formula & space group & method & magnetization M [μ_B/atom] \\
\hline
hexagonal Ca-Mg-Pd compound CaMgPd & No. 189 & DFT-r2SCAN & 0.00 \\
Na2SiOTe2 & P21 & DFT-r2SCAN & 0.00 \\
rhombohedral yttrium scandium chloride YScCl$_6$ & No. 146 & r2SCAN+rVV10 & 0.00 \\
BaPd2Sn & P63/mmc & DFT-r2SCAN & 0.00 \\
hexagonal lanthanum copper protactinium oxide La$_2$CuPaO$_6$ & No. 194 & DFT-r2SCAN & 0.00 \\
gamma-Na2BeF4 & Pnma & r2SCAN+rVV10 & 0.00 \\
tetragonal lithium radium chloride LiRaCl$_3$ & No. 127 & r2SCAN+rVV10 & 0.00 \\
tetragonal potassium cobalt hydride K$_2$CoH$_5$ & No. 123 & DFT-PBE & 0.00 \\
cubic nickel zinc arsenide NiZnAs & No. 216 & DFT-r2SCAN & 0.00 \\
Na2TlYO4 & P2/m & DFT-r2SCAN & 0.00 \\
monoclinic cesium silver gold sulfide CsAgAu$_2$S$_2$ & No. 12 & r2SCAN+rVV10 & 0.00 \\
tetragonal Ba$_2$BrF$_2$ & No. 99 & optB86b-vdW & 0.19 \\
tetragonal Li-In-Bi compound LiInBi$_2$ & No. 123 & r2SCAN+rVV10 & 0.00 \\
orthorhombic potassium copper hafnium sulfide KCuHfS$_3$ & No. 63 & r2SCAN+rVV10 & 0.00 \\
CrAuS2 & R-3m & DFT-r2SCAN & 0.00 \\
Mg2Pd6B & Fm-3m & DFT-r2SCAN & 0.00 \\
orthorhombic Rb$_2$CrO$_4$ (rubidium chromate) & No. 62 & r2SCAN+rVV10 & 0.00 \\
rhombohedral NbHTe$_2$ & No. 160 & r2SCAN+rVV10 & 0.00 \\
BaHg2 & Imma & r2SCAN+rVV10 & 0.00 \\
tetragonal Cs-Sc-Sn compound CsScSn & No. 129 & DFT-r2SCAN & 0.00 \\
HfPd5 & Cmmm & DFT-r2SCAN & 0.00 \\
rhombohedral Hg$_2$AsF$_3$ & No. 166 & r2SCAN+rVV10 & 0.00 \\
rhombohedral CsGeF$_3$ & No. 160 & DFT-HSE06 & 0.00 \\
La6Ge2I3Br4 & C2/m & r2SCAN+rVV10 & 0.00 \\